Calculated properties

Q: What does HISS give for a neutral Ga vacancy defect in VNiGa (space group P6₃/mmc, hexagonal) (36-atom supercell)?
A: The DOS near E_F (about ±0.4 eV) is 0.434 states/eV per atom.

Task: estimate the DFT-LDA result for a Hf₃FeRh₂(110) slab (space group P4/mmm, tetragonal) (film thickness 8.8 Å) (remark: doubtful: it includes the strain energy of another functional's geometry).
Answer: surface energy per unit area 2.15 J m-2

Q: What does r2SCAN meta-GGA give for a Bi dopant on a Pb site (site 1 of 5) in Pb₅Sn₂S₅Se₂ (space group Cm, monoclinic) (on 1 of 15 sublattice sites)?
A: The energy of substitution is 1.26 eV.

Task: estimate the DFT (PBEsol) result for ZrIr₆Al₅ (space group Cmmm, orthorhombic).
Answer: formation enthalpy -0.91 eV atom⁻¹

Task: estimate the r2SCAN+SOC result for a Cd dopant on a Zn site in Pd₉Cu₂Zn (space group P4/mmm, tetragonal) (on 1 of 4 sublattice sites).
Answer: energy of substitution 0.27 eV

Q: What does HSE06 hybrid DFT give for ordered Ga₀.₆Al₀.₄Sb (space group C2, monoclinic)?
A: The calculated largest E_g near the Fermi energy is 1.395 eV and the calculated gap between the highest occupied and lowest unoccupied levels is 1.395 eV.
As measured, Ga0.6Al0.4Sb (alloy, F-43m) has a band gap of 1.16 eV (300 K, cast ingot, p-type 8.6e17 to 2.8e18 cm-3, optical).

Q: What does DFT (PBEsol) give for the (001) surface of NbAu2 (space group Cmcm) (9.6 Å film) (remark: doubtful: the cells may differ in a second way, such as a distortion that only some of them made, so their differences needn't come from the stated change)?
A: The surface energy per unit area is 1.22 J m-2.

Task: estimate the r2SCAN+D3(BJ)-ATM result for a sheet of In2Te5 (space group C2/m) (4 layers).
Answer: electron affinity χ 4.10 eV

Task: estimate the AM05 result for a P dopant on a N site (4-fold site) in Nb₄N₅ (space group I4/m, tetragonal) (dopant: P, 20%).
Answer: DOS near E_F (about ±0.4 eV) 0.441 states/eV per atom

Task: estimate the SOGGA11 result for CoAgAl₅ (space group Cm, monoclinic).
Answer: DOS near E_F (about ±0.4 eV) 0.455 states/eV per atom, spin polarisation in the vicinity of the Fermi level -10.13 % and largest atomic spin magnetic moment 0.481 μ_B

Q: What does GAM give for BeAg₂GeSe₄ (space group I4̄, tetragonal)?
A: The calculated largest E_g near the Fermi energy is 1.002 eV and the calculated gap between the highest occupied and lowest unoccupied levels is 1.002 eV.

Q: What does HSE06 hybrid DFT give for a Ga dopant on a Sn site in NbNi₂Sn (space group Fm3̄m, cubic) (on 1 of 8 sublattice sites) (remark: doubtful)?
A: The DOS near E_F (about ±0.4 eV) is 0.325 states/eV per atom.